Computed values

Calculations on Au substituting for Al (site 1 of 2) in SrAl4O7 [C2/c] (1 in 8) with HSE yield a unit-cell edge length a of 13.40 Å, a lattice parameter b of 9.151 Å, a lattice parameter c of 5.523 Å, an average distance from the dopant site to its 4 nearest neighbors of 2.023 Å and a volumetric strain based on volume per atom of 1.661 %.
Calculations on nitrogen at the oxygen position (next to 2 Ca and 3 In) in calcium indium oxide [No. 63] (substituted fraction x = 1/16) with GGA-PBEsol yield a net μ_spin per cell of 1 Bohr magnetons and a maximum local spin moment of 0.588 Bohr magnetons.
With HSE, we obtain for phosphorus at the sulfur position (site 4 of 5) in Zn5MgS5Se [No. 160] (substituted fraction x = 1/20) a calculated largest gap near EF of 2.150 eV, a calculated gap between the highest occupied and lowest unoccupied levels of 0.000 eV, a net μ_spin per cell of 1 Bohr magnetons and a maximum local spin moment of 0.423 Bohr magnetons.
Calculations on Al9Hf2Sc [No. 123] with r²SCAN yield a unit-cell edge length a of 4.073 Å and a lattice parameter c of 12.17 Å.
Calculations on a neutral missing selenium atom (site 2 of 2) in Pt4SSe2Te5 [No. 156] (36-atom supercell) with HSE12s yield a DOS within ~0.4 eV of EF of 0.316 states/eV per atom.
Calculations on GaPdSc [No. 187] with GGA-PBEsol yield a Debye temperature from elastic constants of 314.0 K.
With rMS-RPBEl, we obtain for a neutral missing titanium atom (site 2 of 2) in Ti3Zr4N7 [No. 2] (28-atom supercell, referenced to the pure elements) (remark: doubtful: it includes the strain energy of another functional's geometry) a defect formation energy of 2.81 eV.
With r2SCAN+D3(BJ), we obtain for Sb substituting for Sn in TiSn2S6 [P-31m] (25% Sb) a DOS within ~0.4 eV of EF of 0.182 states/eV per atom.
Calculations on lead at the copper position in beta-CuCNS [No. 186] (substituted fraction x = 1/8) with GGA-PBEsol yield a net μ_spin per cell of 1 Bohr magnetons and a maximum local spin moment of 0.145 Bohr magnetons.
Calculations on Mg substituting for Nb in Nb3Rh [Pm-3n] (1 in 24) with r²SCAN yield a DOS within ~0.4 eV of EF of 0.753 states/eV per atom.
Calculations on Pd substituting for Sn in delta-AuSn [P63/mmc] (6.25% Pd) with r²SCAN yield a DOS within ~0.4 eV of EF of 0.354 states/eV per atom.
Calculations on the (100) surface of Ta5Mo2 [I4/mmm] (6.4 Å film) with r²SCAN yield a work function Φ of 3.91 eV.